Calculated properties

Task: estimate the r²SCAN result for KTi2F6 [Fm-3m].
Answer: width of the transparency window above the lowest plasmon 5.40 eV, bandwidth of hyperbolic dispersion 0.00 eV, C*ab 14, color coordinate L* 2, a* 10 and b* color value (+ yellow, − blue) -10

Task: estimate the r²SCAN result for N5 O2 Sc7 [C2/m, monoclinic].
Answer: width of the transparency window above the lowest plasmon 1.10 eV, bandwidth of hyperbolic dispersion 0.00 eV, C*ab 51, color coordinate L* 30, a* 47 and b* color value (+ yellow, − blue) -18

Task: estimate the r²SCAN result for C1 Mg8 N4 Nb1 O7 Ti3 [P3m1, trigonal].
Answer: width of the transparency window above the lowest plasmon 0.00 eV, bandwidth of hyperbolic dispersion 0.31 eV, C*ab 11, color coordinate L* 39, a* 5 and b* color value (+ yellow, − blue) -9

Q: What does r²SCAN give for Cu1 Se2 Zn1 [P3m1, trigonal]?
A: The width of the transparency window above the lowest plasmon is 0.00 eV, the bandwidth of hyperbolic dispersion is 0.00 eV, the C*ab is 16, the color coordinate L* is 33, the a* is -1 and the b* color value (+ yellow, − blue) is -16.

Q: What does r²SCAN give for Mg14Ti7O12N9 [P-3m1]?
A: The width of the transparency window above the lowest plasmon is 0.25 eV, the bandwidth of hyperbolic dispersion is 0.20 eV, the C*ab is 17, the a* is -5, the b* color value (+ yellow, − blue) is -16 and the solar absorptance αs (flat surface) is 58 %.

Q: What does r²SCAN give for Ca1 S2 Tm1 [Fd-3m, cubic]?
A: The width of the transparency window above the lowest plasmon is 1.81 eV, the bandwidth of hyperbolic dispersion is 0.00 eV, the C*ab is 67, the color coordinate L* is 57, the a* is 38 and the b* color value (+ yellow, − blue) is 55.

Task: estimate the r²SCAN+rVV10 result for Mg1 N3 Zr2 [Immm, orthorhombic].
Answer: width of the transparency window above the lowest plasmon 0.65 eV, bandwidth of hyperbolic dispersion 0.73 eV, C*ab 26, color coordinate L* 52, a* 26 and b* color value (+ yellow, − blue) 6

Q: What does r²SCAN give for Ca6 Li2 O11 Sc4 [P-3m1, trigonal]?
A: The width of the transparency window above the lowest plasmon is 0.00 eV, the bandwidth of hyperbolic dispersion is 0.14 eV, the C*ab is 5, the color coordinate L* is 41, the a* is -5 and the b* color value (+ yellow, − blue) is 3.